DFT results

formula & space group & system & method & result \\
\hline
MgZr2 & R-3m & r2SCAN structure & r2SCAN with spin–orbit coupling & Sharvin conductance per unit area through the (0001) plane 0.162 ×10¹⁵ S/m²; Sharvin conductance per unit area through the (10-10) plane 0.441 ×10¹⁵ S/m²; Sharvin conductance per unit area through the (11-20) plane 0.451 ×10¹⁵ S/m²; Sharvin conductance per unit area through the (10-11) plane 0.437 ×10¹⁵ S/m² \\
PtPb2 & I4/mcm & r2SCAN structure & DFT-PBEsol & Sharvin conductance per unit area through the (001) plane 0.443 ×10¹⁵ S/m²; Sharvin conductance per unit area through the (100) plane 0.593 ×10¹⁵ S/m²; Sharvin conductance per unit area through the (110) plane 0.594 ×10¹⁵ S/m²; Sharvin conductance per unit area through the (101) plane 0.511 ×10¹⁵ S/m²; Sharvin conductance per unit area through the (111) plane 0.535 ×10¹⁵ S/m² \\